First-principles data

monoclinic YSc4AlN6 in C2 was studied in DFT (PBE), where its density equals 4.520 g/cm^3, its average nearest-neighbor distance ⟨d_NN⟩ equals 2.209 Å, its length of lattice vector a equals 5.550 Å, its length of lattice vector b equals 9.613 Å, its lattice constant c equals 5.546 Å and its conventional unit cell angle β equals 109.5 degrees.
tetragonal PbC3 in P-4m2 was studied in PET-OMAD-S (machine-learned potential), where its lowest optical-branch frequency at the BZ center (negative for an imaginary mode) equals -34.67 1/cm.
Within DFT (PBE), trigonal Sn2CdSeTe2 in P3m1 (remark: without LO-TO splitting) is found to have a top zone-centre optical mode of 133 1/cm.
Within PBE+D3(BJ), R-Nb2O5 is found to have an E_f of -2.6 eV atom⁻¹. In experiments on Nb2O5 (phase not stated), the formation enthalpy is -1905 kJ/mol (298 K).